First-principles data

SrTcO3 (Cmc21) was studied in r²SCAN, where its volume equals 13 Å³/atom.